Calculated properties

The (001) surface of MgSi2O5 [Pbcn] was studied in DFT-r2SCAN (remark: may be polar), where its γ_surf equals 3.66 J m⁻².

Within DFT-r2SCAN, a (110)-oriented surface of chalcopyrite cadmium silicon arsenide is found to have a γ_surf of 0.62 J m⁻².

A (112̄)-oriented surface of CaLa₂PdO₆ [P2₁/c] was studied in DFT-r2SCAN, where its γ_surf equals 1.22 J m⁻².

Within DFT-r2SCAN, a (332)-oriented surface of Hf₂Ni [I4/mcm] (no spin) is found to have a γ_surf of 2.10 J m⁻².

A (201̄)-oriented surface of tungsten diarsenide [C2/m] was studied in DFT-r2SCAN, where its γ_surf equals 0.57 J m⁻².

The (210) surface of Sc3TiRh4BiTe3 [P-43m] was studied in r2SCAN+rVV10 (remark: may be polar), where its γ_surf equals 1.53 J m⁻².

Within DFT-r2SCAN, a (111)-oriented surface of Co₂VAl [Fm3̄m] is found to have a γ_surf of 3.08 J m⁻².

A (010)-oriented surface of (N₂O)(SO₂F₂)₂ [P1] was studied in r2SCAN+rVV10, where its γ_surf equals 0.11 J m⁻².